First-principles data

SrSnO3 in R-3
functional: r²SCAN
field gradient Vzz (O): 5.84 ×10²¹ V/m²
field gradient's asymmetry (O): 0.83
quadrupole coupling size (O): 3.61 MHz
highest NQR line (O): 0.982 MHz

SrAgGa in Pnma, no. 62
functional: r²SCAN
field gradient Vzz (Sr): 1.98 ×10²¹ V/m²
field gradient's asymmetry (Sr): 0.04
quadrupole coupling size (Sr): 14.6 MHz
highest NQR line (Sr): 2.43 MHz
field gradient Vzz (Ag): 7.40 ×10²¹ V/m²
field gradient's asymmetry (Ag): 0.19

Sr2PoBr2 in P-3m1, no. 164
functional: r2SCAN+rVV10
field gradient Vzz (Br): -1.68 ×10²¹ V/m²
field gradient's asymmetry (Br): 0.00
quadrupole coupling size (Br): 12.6 MHz
highest NQR line (Br): 6.28 MHz

Ta3C in Pmmn
functional: r²SCAN
field gradient Vzz (C): 1.64 ×10²¹ V/m²
field gradient's asymmetry (C): 0.58

CuMnTeS in R3m, no. 160
functional: r²SCAN
field gradient Vzz (Cu): -4.66 ×10²¹ V/m²
field gradient's asymmetry (Cu): 0.05
quadrupole coupling size (Cu): 24.8 MHz
highest NQR line (Cu): 12.4 MHz
field gradient Vzz (Mn): 2.84 ×10²¹ V/m²
field gradient's asymmetry (Mn): 0.01

Ca2Rh5B4 in Fmmm, no. 69
functional: r²SCAN
field gradient Vzz (Ca): -2.89 ×10²¹ V/m²
field gradient's asymmetry (Ca): 0.95
quadrupole coupling size (Ca): 2.85 MHz
highest NQR line (Ca): 0.553 MHz
field gradient Vzz (B): 0.76 ×10²¹ V/m²
field gradient's asymmetry (B): 0.66

Sc3CuN in Imma, no. 74
functional: r²SCAN
field gradient Vzz (Cu): -2.80 ×10²¹ V/m²
field gradient's asymmetry (Cu): 0.17
quadrupole coupling size (Cu): 14.9 MHz
highest NQR line (Cu): 7.49 MHz
field gradient Vzz (N): -0.21 ×10²¹ V/m²
field gradient's asymmetry (N): 0.66

RhCu5Al6 in Cmmm, no. 65
functional: r²SCAN
field gradient Vzz (Rh): -1.83 ×10²¹ V/m²
field gradient's asymmetry (Rh): 0.29

Li2CaTiO4 in I-42m, no. 121
functional: r²SCAN
field gradient Vzz (Li): 0.30 ×10²¹ V/m²
field gradient's asymmetry (Li): 0.00
quadrupole coupling size (Li): 0.291 MHz
highest NQR line (Li): 0.145 MHz
field gradient Vzz (Ca): 1.69 ×10²¹ V/m²
field gradient's asymmetry (Ca): 0.00

Li3Mg2BrO6 in C2/m, no. 12
functional: r²SCAN
field gradient Vzz (Mg): 0.43 ×10²¹ V/m²
field gradient's asymmetry (Mg): 0.19
quadrupole coupling size (Mg): 2.05 MHz
highest NQR line (Mg): 0.609 MHz
field gradient Vzz (Br): -1.77 ×10²¹ V/m²
field gradient's asymmetry (Br): 0.55

PaZrCo2 in Amm2, no. 38
functional: r²SCAN
field gradient Vzz (Zr): -1.57 ×10²¹ V/m²
field gradient's asymmetry (Zr): 0.21
quadrupole coupling size (Zr): 6.67 MHz
highest NQR line (Zr): 1.98 MHz

SrMg2Pd2 in I4/mmm
functional: r²SCAN
field gradient Vzz (Sr): -0.18 ×10²¹ V/m²
field gradient's asymmetry (Sr): 0.00
quadrupole coupling size (Sr): 1.34 MHz
highest NQR line (Sr): 0.224 MHz